At the DFT-r2SCAN level, an H atom (neighbours Ga at 1.60 Å (which has 3 O); nearest O at 2.62 and 2.77 Å) at an O vacancy holding one H (charge 0; as H on metal; the missing O was bonded to 1 In, 1 Ga and 1 Zn; nearest metals Ga at 1.8 Å, In at 2.0 Å, Zn at 2.5 Å, Zn at 2.8 Å and Ga at 3.6 Å) in a-InGaZnO$_{4}$ (remark: a learned potential made the glass; it may ionize in a larger cell; this form is never the stable one in HSE06) shows a site-projected s spin magnetisation (PAW sphere) of 0.027 electrons.